Calculated properties

r2SCAN predicts that TiSn9O20 in C2/m has a wavenumber of the most intense infrared band of 411 cm⁻¹, an integrated IR intensity (strongest peak) of 5491 km/mol, a summed IR intensity ΣI_IR of 26808 km/mol and a frequency of the highest polar LO mode of 755 cm⁻¹.

r2SCAN predicts that IrSiS in P21 has a wavenumber of the most intense infrared band of 287 cm⁻¹, an integrated IR intensity (strongest peak) of 335 km/mol, a summed IR intensity ΣI_IR of 1478 km/mol and a frequency of the highest polar LO mode of 528 cm⁻¹.

r2SCAN predicts that c-sodium tetrathiophosphate has a wavenumber of the most intense infrared band of 523 cm⁻¹, an integrated IR intensity (strongest peak) of 1325 km/mol, a summed IR intensity ΣI_IR of 2267 km/mol and a frequency of the highest polar LO mode of 557 cm⁻¹.

r2SCAN predicts that Ag3Sc3ZrS8 in R-3m has a wavenumber of the most intense infrared band of 185 cm⁻¹, an integrated IR intensity (strongest peak) of 3919 km/mol, a summed IR intensity ΣI_IR of 9690 km/mol and a frequency of the highest polar LO mode of 357 cm⁻¹.

r2SCAN predicts that SmSbO4 in P21/c has a wavenumber of the most intense infrared band of 353 cm⁻¹, an integrated IR intensity (strongest peak) of 718 km/mol, a summed IR intensity ΣI_IR of 4871 km/mol and a frequency of the highest polar LO mode of 784 cm⁻¹.

r2SCAN gives antiperovskite Na3OCl a wavenumber of the most intense infrared band of 421 cm⁻¹, an integrated IR intensity (strongest peak) of 592 km/mol, a summed IR intensity ΣI_IR of 1110 km/mol and a frequency of the highest polar LO mode of 478 cm⁻¹.

r²SCAN+rVV10 and r²SCAN predicts that Ba3LaYS6 in R-3c has a wavenumber of the most intense infrared band of 168 cm⁻¹, an integrated IR intensity (strongest peak) of 1777 km/mol, a summed IR intensity ΣI_IR of 4921 km/mol and a frequency of the highest polar LO mode of 316 cm⁻¹.

r²SCAN+U and HSE06 gives iron(III) titanate in C2/c a wavenumber of the most intense infrared band of 413 cm⁻¹, an integrated IR intensity (strongest peak) of 1426 km/mol, a summed IR intensity ΣI_IR of 11964 km/mol and a frequency of the highest polar LO mode of 793 cm⁻¹.

r2SCAN gives RuSbAs in Pmn21 a wavenumber of the most intense infrared band of 197 cm⁻¹, an integrated IR intensity (strongest peak) of 635 km/mol, a summed IR intensity ΣI_IR of 1725 km/mol and a frequency of the highest polar LO mode of 298 cm⁻¹.

r2SCAN predicts that LaZrF7 in P21 has a wavenumber of the most intense infrared band of 478 cm⁻¹, an integrated IR intensity (strongest peak) of 850 km/mol, a summed IR intensity ΣI_IR of 3777 km/mol and a frequency of the highest polar LO mode of 621 cm⁻¹.

r2SCAN predicts that copper barium tin sulfide in P3121 has a wavenumber of the most intense infrared band of 201 cm⁻¹, an integrated IR intensity (strongest peak) of 226 km/mol, a summed IR intensity ΣI_IR of 1753 km/mol and a frequency of the highest polar LO mode of 365 cm⁻¹.

r2SCAN gives RhSi2O(PO4)3 in P321 a wavenumber of the most intense infrared band of 1042 cm⁻¹, an integrated IR intensity (strongest peak) of 4247 km/mol, a summed IR intensity ΣI_IR of 17660 km/mol and a frequency of the highest polar LO mode of 1289 cm⁻¹.

r2SCAN gives Ca2GaAlO5 in Ima2 a wavenumber of the most intense infrared band of 406 cm⁻¹, an integrated IR intensity (strongest peak) of 1342 km/mol, a summed IR intensity ΣI_IR of 6330 km/mol and a frequency of the highest polar LO mode of 763 cm⁻¹.

r²SCAN+rVV10 and r²SCAN gives thallium cadmium trichloride in Pnma a wavenumber of the most intense infrared band of 170 cm⁻¹, an integrated IR intensity (strongest peak) of 129 km/mol, a summed IR intensity ΣI_IR of 758 km/mol and a frequency of the highest polar LO mode of 244 cm⁻¹.

r2SCAN gives BeZnSn2As4 in I-4 a wavenumber of the most intense infrared band of 451 cm⁻¹, an integrated IR intensity (strongest peak) of 510 km/mol, a summed IR intensity ΣI_IR of 1554 km/mol and a frequency of the highest polar LO mode of 502 cm⁻¹.

r²SCAN+U+rVV10 and HSE06 gives C4H8MnN2O6 in C2/c a wavenumber of the most intense infrared band of 3341 cm⁻¹, an integrated IR intensity (strongest peak) of 2653 km/mol, a summed IR intensity ΣI_IR of 13811 km/mol and a frequency of the highest polar LO mode of 3381 cm⁻¹.

r2SCAN predicts that RbSc(SeO3)2 in P63mc has a wavenumber of the most intense infrared band of 682 cm⁻¹, an integrated IR intensity (strongest peak) of 2520 km/mol, a summed IR intensity ΣI_IR of 7768 km/mol and a frequency of the highest polar LO mode of 918 cm⁻¹.

r²SCAN+U and HSE06 predicts that Sr3Co2NbO9 in C2 has a wavenumber of the most intense infrared band of 270 cm⁻¹, an integrated IR intensity (strongest peak) of 4555 km/mol, a summed IR intensity ΣI_IR of 34127 km/mol and a frequency of the highest polar LO mode of 831 cm⁻¹.

r2SCAN gives Bi2ZnO4 in C2/m a wavenumber of the most intense infrared band of 133 cm⁻¹, an integrated IR intensity (strongest peak) of 1615 km/mol, a summed IR intensity ΣI_IR of 5745 km/mol and a frequency of the highest polar LO mode of 588 cm⁻¹.

r²SCAN+rVV10 and r²SCAN gives AgHgSBr in Pmma a wavenumber of the most intense infrared band of 334 cm⁻¹, an integrated IR intensity (strongest peak) of 77.8 km/mol, a summed IR intensity ΣI_IR of 375 km/mol and a frequency of the highest polar LO mode of 345 cm⁻¹.

r²SCAN+rVV10 and r²SCAN predicts that Mg2CdTeSe2 in Cmc21 has a wavenumber of the most intense infrared band of 277 cm⁻¹, an integrated IR intensity (strongest peak) of 316 km/mol, a summed IR intensity ΣI_IR of 1427 km/mol and a frequency of the highest polar LO mode of 318 cm⁻¹.

r2SCAN predicts that vuagnatite (CaAlSiO4(OH)) has a wavenumber of the most intense infrared band of 2696 cm⁻¹, an integrated IR intensity (strongest peak) of 2640 km/mol, a summed IR intensity ΣI_IR of 9420 km/mol and a frequency of the highest polar LO mode of 2795 cm⁻¹.

r2SCAN gives La2GeS5 in P21/c a wavenumber of the most intense infrared band of 222 cm⁻¹, an integrated IR intensity (strongest peak) of 341 km/mol, a summed IR intensity ΣI_IR of 3594 km/mol and a frequency of the highest polar LO mode of 433 cm⁻¹.

r²SCAN+U and HSE06 gives YMnF5 in C2/c a wavenumber of the most intense infrared band of 464 cm⁻¹, an integrated IR intensity (strongest peak) of 535 km/mol, a summed IR intensity ΣI_IR of 2070 km/mol and a frequency of the highest polar LO mode of 612 cm⁻¹.